{"formula": "tetragonal HgCaC4N4S4", "sg": "I-4", "xc": "r²SCAN", "lowest optical phonon frequency at Γ (imaginary shown as negative) [cm⁻¹]": -63.06, "relative permittivity εr (electronic contribution, averaged over directions)": 3.445, "long-wavelength index of refraction (isotropic average)": 1.856, "optical birefringence (extraordinary minus ordinary)": -0.221}
{"formula": "In2Al2PAs3", "sg": "P-4m2", "case": "-1% biaxial strain in the (110) plane", "xc": "PBEsol+D4", "lowest optical phonon frequency at Γ (imaginary shown as negative) [cm⁻¹]": 52.69}
{"formula": "Ag3Pd", "sg": "Pm-3m", "xc": "PET-OMAD-S (machine-learned potential)", "lowest optical phonon frequency at Γ (imaginary shown as negative) [cm⁻¹]": 125.2}
{"formula": "TiPd2", "sg": "I4/mmm", "case": "+3% uniaxial strain along [100]", "xc": "LDA", "lowest optical phonon frequency at Γ (imaginary shown as negative) [cm⁻¹]": 141.2}
{"formula": "hexagonal HfZrCSb", "sg": "P-6m2", "xc": "PET-OMat-S (machine-learned potential)", "lowest optical phonon frequency at Γ (imaginary shown as negative) [cm⁻¹]": 61.72}
{"formula": "rhombohedral MgSnBr6", "sg": "R-3", "case": "-3% biaxial strain in the (0001) plane", "xc": "r²SCAN", "lowest optical phonon frequency at Γ (imaginary shown as negative) [cm⁻¹]": 55.66, "relative permittivity εr (electronic contribution, averaged over directions)": 4.570, "long-wavelength index of refraction (isotropic average)": 2.138}
{"formula": "rhombohedral Y2PdTe", "sg": "R3m", "xc": "PET-OMat-S (machine-learned potential)", "lowest optical phonon frequency at Γ (imaginary shown as negative) [cm⁻¹]": 88.68}
{"formula": "orthorhombic Ni5Sn", "sg": "Cmmm", "xc": "PBEsol", "lowest optical phonon frequency at Γ (imaginary shown as negative) [cm⁻¹]": 138.9}
{"formula": "orthorhombic Zn2GeO4", "sg": "Cmmm", "xc": "PBE0", "lowest optical phonon frequency at Γ (imaginary shown as negative) [cm⁻¹]": 87.45}
{"formula": "trigonal CaCu2AgZn2", "sg": "P-3m1", "xc": "PBEsol", "lowest optical phonon frequency at Γ (imaginary shown as negative) [cm⁻¹]": 87.70}
{"formula": "Cs2LiCdF6", "sg": "I4/mmm", "xc": "PBEsol", "lowest optical phonon frequency at Γ (imaginary shown as negative) [cm⁻¹]": 76.13}
{"formula": "trigonal Hf2SnS3Se3", "sg": "P3m1", "case": "+3% biaxial strain in the (0001) plane", "xc": "rVV10", "lowest optical phonon frequency at Γ (imaginary shown as negative) [cm⁻¹]": 18.66}
{"formula": "monoclinic Hf2SnPtSe8", "sg": "P2/m", "case": "+1.2% uniaxial strain along [100]", "xc": "r2SCAN+D3(BJ)", "lowest optical phonon frequency at Γ (imaginary shown as negative) [cm⁻¹]": -53.65}
{"formula": "monoclinic In4AsPSb2", "sg": "Cm", "case": "+2.4% shear strain between [010] and [100]", "xc": "PBEsol", "lowest optical phonon frequency at Γ (imaginary shown as negative) [cm⁻¹]": 32.74}
{"formula": "tetragonal Hf2GaAs3", "sg": "P-4m2", "xc": "PBEsol", "lowest optical phonon frequency at Γ (imaginary shown as negative) [cm⁻¹]": 76.84, "300 K lattice-scattering resistivity in the basal plane [μΩ·cm]": 20.66, "ρc (phonon-limited, 300 K) [μΩ·cm]": 83.26, "λe-ph": 0.417, "electron mean free path at 300 K [nm]": 7.640}
{"formula": "orthorhombic Ca2Zn2Al", "sg": "Immm", "xc": "PET-MAD-S 1.6 (machine-learned potential)", "lowest optical phonon frequency at Γ (imaginary shown as negative) [cm⁻¹]": 102.4}
{"formula": "monoclinic TiPt2S2Se4", "sg": "C2/m", "xc": "HSE06+D3(BJ)", "lowest optical phonon frequency at Γ (imaginary shown as negative) [cm⁻¹]": -113.2}
{"formula": "tetragonal Ta2Si", "sg": "I4/mcm", "case": "-1.5% biaxial strain in the (001) plane", "xc": "PET-OMAD-S (machine-learned potential)", "lowest optical phonon frequency at Γ (imaginary shown as negative) [cm⁻¹]": 85.61}
{"formula": "Sr3PtO4", "sg": "I4/mmm", "xc": "MACE-MPA-0 (machine-learned potential)", "lowest optical phonon frequency at Γ (imaginary shown as negative) [cm⁻¹]": -54.02}
{"formula": "Mg3Te2S", "sg": "Cc", "case": "at 1 GPa", "xc": "r²SCAN", "lowest optical phonon frequency at Γ (imaginary shown as negative) [cm⁻¹]": 45.35, "relative permittivity εr (electronic contribution, averaged over directions)": 4.714, "long-wavelength index of refraction (isotropic average)": 2.171}
{"formula": "hexagonal BiTeCl", "sg": "P6_3mc", "xc": "rev-vdW-DF2", "lowest optical phonon frequency at Γ (imaginary shown as negative) [cm⁻¹]": 20.26, "average κL at 300 K [W m-1 K-1]": 2.345, "κ_lat ⊥ c at 300 K [W m-1 K-1]": 3.147, "c-axis lattice thermal conductivity at 300 K [W m-1 K-1]": 0.741, "isotopically pure lattice thermal conductivity κ_pure at 300 K, averaged over x, y and z [W m-1 K-1]": 2.357}
{"formula": "orthorhombic InSbSe3", "sg": "Cmc2_1", "case": "-3% uniaxial strain along [100]", "xc": "r2SCAN+D3(BJ)", "lowest optical phonon frequency at Γ (imaginary shown as negative) [cm⁻¹]": 27.72}
{"formula": "monoclinic I", "sg": "P2/c", "case": "+2% biaxial strain in the (001) plane", "xc": "rVV10", "lowest optical phonon frequency at Γ (imaginary shown as negative) [cm⁻¹]": 32.39}
{"formula": "tetragonal BaVN2", "sg": "P4/nmm", "xc": "r²SCAN", "lowest optical phonon frequency at Γ (imaginary shown as negative) [cm⁻¹]": -153.8}